DFT results

According to rVV10, Co2Au3In3 [P3m1, #156] (-1.5% uniaxial strain parallel to [0001]) has an average DOS within approximately ±0.2 eV of the Fermi level of 0.622 states/eV per atom, a degree of spin polarisation around EF of -31.27 %, a highest spin moment of any atom of 1.788 Bohr magnetons and a σ_uniaxial (tensile > 0) of -0.441 GPa.
At the rev-vdW-DF2 level, Al2Ga3N3As2 [R3m, #160] shows a lattice parameter along the a axis of 3.087 Å, a c lattice constant of 57.50 Å, a volumetric mass density of 4.776 g/cc and a mean nearest-neighbour distance of 2.030 Å.
At the LDA level, Au3Sn [P-6m2] (at 5 GPa) shows an atomic volume of 17.9 A^3/atom.
According to r2SCAN, SiSn [Pm-3m] (remark: doubtful: it includes the strain energy of another functional's geometry) has an E_f of 0.67 eV per atom.
At the PBEsol level, La2Co3 [Cmce] (-2% biaxial strain in the (001) plane) shows a maximum distance from La to its first-shell neighbors of 3.573 Å and an out-of-plane strain normal to (001) of 3.194 %.
At the rVV10 level, MgAg2 [Fd-3m] shows a Voigt-Reuss-Hill Poisson ratio ν_VRH of 0.363, a longitudinal wave velocity of the polycrystalline aggregate of 3.870 km s⁻¹, a polycrystalline transverse sound velocity of 1.795 km s⁻¹ and a θD from elastic constants of 221.2 K.
According to PBEsol, YPd2Si2 [I4/mmm, #139] (keeping the YNi2Si2 lattice) has a bulk modulus of 255 GPa.
According to PBE, Sr2ZrMnO6 [P4/mmm, #123] (remark: not the ground state) has a lattice parameter along the a axis of 4.058 Å, a c lattice constant of 7.930 Å, a volumetric mass density of 5.308 g/cc and a mean nearest-neighbour distance of 2.117 Å.
At the MACE-MPA-0 (machine-learned potential) level, ScGaN2 [P3m1] shows a C44 of 34.99 GPa, a Voigt-Reuss-Hill Poisson ratio ν_VRH of 0.321, a longitudinal wave velocity of the polycrystalline aggregate of 5.988 km s⁻¹, a polycrystalline transverse sound velocity of 3.075 km s⁻¹ and a θD from elastic constants of 435.1 K.
At the PBEsol level, Ta4WN4Cl4 [P3m1, #156] (under 6 GPa) shows an average DOS within approximately ±0.4 eV of the Fermi level of 0.471 states/eV per atom.
At the PBEsol level, SnSiO4 [P21] (+1% biaxial strain in the (001) plane) shows an atomic volume of 18.2 A^3/atom.
At the revPBE+D3 level, Hg2STe [P3m1, #156] (remark: without LO-TO splitting) shows an ω_max(Γ) of 240 1/cm.
According to SCAN, RuIr [P-3m1] (remark: doubtful: it includes the strain energy of another functional's geometry) has an E_f of -0.03 eV per atom.
According to PET-MAD-S 1.6 (machine-learned potential), ScInAl2N4 [Pm, #6] (remark: without LO-TO splitting) has an ω_max(Γ) of 725 1/cm.
According to rigid-ion Morse (force field), Zn2SnSiO6 [R3, #146] has an atomic volume of 10.1 A^3/atom.
At the SevenNet-0 (machine-learned potential) level, MnPdNi2 [I4/mmm, #139] shows a VRH shear modulus G of 33.25 GPa, a Young's modulus (Voigt–Reuss–Hill average) of 92.20 GPa, a C11 of 165.1 GPa, a C12 of 140.8 GPa, a C13 of 121.3 GPa and a C33 of 140.3 GPa.
According to vdW-DF-C09, CdZnSn2O6 [R3, #146] has a theoretical E_gap of 1.20 eV.
According to PBEsol, a freestanding sheet of InSb has a work function Φ of 4.31 eV.
At the r2SCAN level, Sn11VO24 [Pmm2, #25] shows a theoretical E_gap of 0.00 eV.
At the PBEsol level, Ga2GeSiO7 [Cm, #8] shows an average Ga-site bond length (6 nearest neighbors) of 2.080 Å.
According to SCAN, Sn3SiO8 [Immm] has a me* of 0.25 m_e.
At the PBEsol level, MnAs2O4 [P42/mbc, #135] (remark: not the ground state; doubtful) shows a theoretical E_gap of 0.35 eV.
At the PBE level, Hf4TiCN4 [R3m, #160] shows an average DOS within approximately ±0.2 eV of the Fermi level of 0.307 states/eV per atom.
At the PBEsol level, Zn4Se3O [Cm, #8] shows a volumetric mass density of 5.495 g/cc, a mean nearest-neighbour distance of 2.211 Å, a lattice parameter along the a axis of 13.97 Å, a lattice constant b of 3.834 Å, a c lattice constant of 6.540 Å and a ∠(a, c) of the conventional cell of 117.5 deg.